DFT results

formula & method & RPA-induced shrinkage [%] \\
\hline
antiperovskite Ca3SbN & derived from r2SCAN and from the RPA on the volume (on r2SCAN's orbitals) & 0.2 \\